Calculated properties

HSE06 predicts that a neutral vacancy on the aluminum sublattice in triclinic MnAlO₃ in P1̄, #2 (cell size N_atoms = 30) has a calculated HOMO-LUMO gap of 2.035 eV, a total magnetization of the cell of 1 μB and a largest single-site spin moment (m_max) of 3.247 μB.
PBE predicts that a substitutional hafnium impurity at the yttrium site (10-fold site) in hexagonal Y₄As₂S₃ in P6̄m2, #187 (substituted fraction x = 1/12) has a calculated HOMO-LUMO gap of 0.000 eV.
PBEsol predicts that a substitutional zinc impurity at the indium site in monoclinic Cu₃In₂AlO₆ in C2/m, #12 (substituted fraction x = 1/6) has a calculated HOMO-LUMO gap of 0.000 eV.
PBE gives P substituting for Te (site 1 of 2) in Cd3SSeTe in P3m1 (25% P) a calculated HOMO-LUMO gap of 0.000 eV.
HSE06@PBE predicts that a neutral vacancy on the hydrogen sublattice in a sheet of LiOH (cell size N_atoms = 24) has a calculated HOMO-LUMO gap of 3.491 eV, a total magnetization of the cell of 1 μB and a largest single-site spin moment (m_max) of 0.486 μB.
AM05 gives neutral antisite tin on the tellurium sublattice in rhombohedral SnTe in R3̄m, #166 (biaxial ε_∥ = +0.75% on (0001), 32 atoms/cell) a calculated HOMO-LUMO gap of 0.000 eV.
PBE gives a neutral vacancy on the tin sublattice (site 2 of 3) in triclinic SnSiGe₂ in P1, #1 (cell size N_atoms = 24) a calculated HOMO-LUMO gap of 0.000 eV.
PBE gives In2Ga2As3Sb in P1 a calculated HOMO-LUMO gap of 0.000 eV.
PBE gives a substitutional aluminum impurity at the mercury site in cubic Hg₃ZnTe₄ in P4̄3m, #215 (with 16.7% aluminum) a calculated HOMO-LUMO gap of 0.000 eV.
HSEsol predicts that nitrogen at a substitutional site in a sheet of C (with 12.5% nitrogen) has a calculated HOMO-LUMO gap of 0.000 eV.
LDA predicts that a substitutional niobium impurity at the molybdenum site (site 1 of 4) in trigonal Mo₄S₃Se₅ in P3m1, #156 (substituted fraction x = 1/12) has a calculated HOMO-LUMO gap of 0.000 eV.
revPBE+D3(BJ) predicts that a neutral F vacancy in La2SbF2Cl in P4mm (24-atom cell) has a calculated HOMO-LUMO gap of 0.180 eV.
PBE gives a substitutional antimony impurity at the tellurium site (site 2 of 2) in rhombohedral Cd₄SSeTe₂ in R3m, #160 (substituted fraction x = 1/8) (remark: doubtful: the moment doesn't fit the electron count, so bands are partly filled on this k-mesh) a calculated HOMO-LUMO gap of 0.000 eV.
LDA (VWN) predicts that a substitutional indium impurity at the magnesium site in cubic Mg₃ZnS₄ in Pm3̄m, #221 (with 8.33% indium) has a calculated HOMO-LUMO gap of 0.000 eV.
HSE06 predicts that a neutral vacancy on the carbon sublattice in tetragonal SnCSi₆ in P4̄2m, #111 (cell size N_atoms = 32) has a calculated HOMO-LUMO gap of 0.038 eV.
r2SCAN+rVV10 predicts that a substitutional titanium impurity at the scandium site in MgAgAs-type ScAuSn (substituted fraction x = 1/8) has a calculated HOMO-LUMO gap of 0.000 eV.